{"formula": "clean Mo(110)", "case": "reaction MoCl5 → MoCl4* + Cl* at a full inhibitor layer of butyltrihydroxysilane (bound by Si(nBu)(OH)3 → SiC4H11O3* + ½ H2; 5.2 per nm²), lateral cell area: 1.54 nm²", "xc": "r²SCAN+rVV10", "remark": "not checked against measurements; includes a rearrangement of the surface; the inhibitors move aside, over an unknown barrier; the reference layer relaxed to a lower form; the top may be a constrained point on the way into the layer", "transition-state level, with the zero of energy at the separated reactants [eV]": 1.20}
{"formula": "amorphous HfO2 with 6.7 OH per nm²", "case": "reaction O-H* + HfCl4 → O-HfCl3* + HCl at a full inhibitor layer of butyltrihydroxysilane (bound by Si(nBu)(OH)3 + OH* → SiC4H11O3* + H2O; 4.2 per nm²), less one molecule per cell,, 1.19 nm² cell, gas at 10 Pa", "xc": "transition-state theory on r²SCAN+rVV10", "remark": "not checked against measurements; from a constrained structure, not a true saddle; one patch of a glass that a learned potential made; the reference layer relaxed to a lower form; with estimated vibrations", "activation energy for reaction out of the adsorbed state from the Arrhenius equation at 250 °C [eV]": 1.05, "log10 of the prefactor of the reaction from the adsorbed state in s⁻¹ at 250 °C": 12.2, "log10 of the first-order rate constant for reaction of the adsorbed species, in s⁻¹, at 250 °C": 2.1, "log10 of the reaction probability at 250 °C": -0.2}
{"formula": "clean W(110)", "case": "reaction WF6 → WF5* + F*, lateral cell area: 1.13 nm²", "xc": "r²SCAN+rVV10", "remark": "this method missed its lab check on barriers", "transition-state level, with the zero of energy at the separated reactants [eV]": -2.10}
{"formula": "amorphous SiO2 with 4.1×10¹⁴ OH/cm²", "case": "reaction O-[C3H9Si]* + SiH2I2 → O-SiH2I* + [C3H9Si]I at a full inhibitor layer of (dimethylamino)trimethylsilane (bound by SiMe3(NMe2) + H* → SiC3H9* + C2H7N; 2.8 per nm²), lateral cell area: 1.45 nm²", "xc": "ωB97M-V//r²SCAN+rVV10", "remark": "not checked against measurements; one patch of a glass that a learned potential made; the slab has a lower form", "transition-state level, with the zero of energy at the separated reactants [eV]": 1.77, "ETS − EIS, with the adsorbed state as initial state (IS) [eV]": 2.27, "reaction energy with the products still adsorbed, referenced to the separated reactants [eV]": -0.31, "reaction energy to the fully separated products, referenced to the separated reactants [eV]": 0.15}